Calculated properties

## amorphous HfAl2O5, reaction Hf-O + HCl → Hf-Cl + H-O of one molecule with one Hf-O bond, at one 3.89 Å bond picked for a low transition state and for a low product, with the attacked Hf bonded to 6 O, and the leaving O to 1 Al and 2 Hf at angles of 64°, 67° and 134° to the bond, in the product
r2SCAN+rVV10 results
remark: a learned potential made the glass; other bonds change too; the molecule falls apart with no barrier; the attacked bond doesn't fully break
interatomic distance from the attacked Hf center to the leaving-group O: 3.96 angstrom
d(Hf–Cl) between the attacked atom and the Cl from the molecule: 2.64 angstrom
d(Cl_molecule–H_transferred): 1.85 angstrom
interatomic distance between the departing O and the migrating H: 0.99 angstrom

## amorphous Hf2Si2O5N2, reaction Hf-O + NH3 → Hf-NH2 + H-O of one molecule with one Hf-O bond, at one 1.96 Å bond picked for a low product, with the attacked Hf bonded to 6 O, and the leaving O to 2 Hf at an angle of 147° to the bond, in the product
r2SCAN+rVV10 results
remark: a learned potential made the glass; other bonds change too; the attacked bond doesn't fully break
interatomic distance from the attacked Hf center to the leaving-group O: 2.16 angstrom
d(Hf–N) between the attacked atom and the N from the molecule: 2.25 angstrom
d(N_molecule–H_transferred): 4.07 angstrom
interatomic distance between the departing O and the migrating H: 1.03 angstrom

## amorphous La2Hf2O7, reaction Hf-O + H2 → Hf-H + H-O of one molecule with one Hf-O bond, at one 1.98 Å bond picked for a low transition state, with the attacked Hf bonded to 6 O, and the leaving O to 1 Hf and 2 La at angles of 106° and 128° to the bond, with the molecule beside it, before it reacts
r2SCAN+rVV10 results
remark: a learned potential made the glass
interatomic distance from the attacked Hf center to the leaving-group O: 1.97 angstrom
Hf–H distance (attacked atom to the molecule's attacking atom): 3.91 angstrom
H–H separation between the attacking and transferring atoms of the molecule: 0.76 angstrom
interatomic distance between the departing O and the migrating H: 2.53 angstrom